DFT results

N3TaZn2 [Cmc21] | r2SCAN+rVV10 | density ρ 7.85 g/cc | energy relative to competing phases -100 meV/atom | cohesive energy per atom 5.07 eV/atom
AlCaCu2 [R-3m] | DFT-r2SCAN | density ρ 4.76 g/cc | energy relative to competing phases 37 meV/atom | cohesive energy per atom 3.61 eV/atom | DOS at E_F 0.49 per eV per atom
NiRh2 [Immm] | DFT-r2SCAN | density ρ 11.40 g/cc | energy relative to competing phases 42 meV/atom | cohesive energy per atom 5.14 eV/atom | DOS at E_F 1.39 per eV per atom
CaHg3Sn [I4mm] | DFT-r2SCAN | density ρ 9.46 g/cc | energy relative to competing phases 126 meV/atom | cohesive energy per atom 1.58 eV/atom | DOS at E_F 0.38 per eV per atom
ErIn6Sc [P4/mmm] | r2SCAN+rVV10 | density ρ 8.14 g/cc | energy relative to competing phases 2 meV/atom | DOS at E_F 0.48 per eV per atom
zinc metagermanate ilmenite | optB86b-vdW | density ρ 6.14 g/cc | energy relative to competing phases 14 meV/atom
Sr3Ti2O6 [I4/mmm] | DFT-r2SCAN | density ρ 4.92 g/cc | energy relative to competing phases 49 meV/atom | cohesive energy per atom 6.04 eV/atom | DOS at E_F 0.27 per eV per atom
ScGe2 (scandium digermanide) [Cmcm] | DFT-r2SCAN | density ρ 5.72 g/cc | energy relative to competing phases 20 meV/atom | cohesive energy per atom 4.50 eV/atom | DOS at E_F 0.37 per eV per atom
HgF2 (mercuric fluoride) [Fm-3m] | DFT-r2SCAN | density ρ 9.27 g/cc | energy relative to competing phases -218 meV/atom | cohesive energy per atom 2.33 eV/atom [experimental value: cohesive energy = 2.25 eV per atom (heats of formation)]
PbIn2O5 [Pnma], no spin | DFT-r2SCAN | density ρ 7.98 g/cc | cohesive energy per atom 4.15 eV/atom
LaNiZn [Pnma] | DFT-r2SCAN | density ρ 7.48 g/cc | energy relative to competing phases 5 meV/atom | cohesive energy per atom 3.71 eV/atom | DOS at E_F 0.69 per eV per atom
N10ScYZr8 [P4/m] | DFT-r2SCAN | density ρ 6.83 g/cc | energy relative to competing phases 21 meV/atom | cohesive energy per atom 7.04 eV/atom | DOS at E_F 0.29 per eV per atom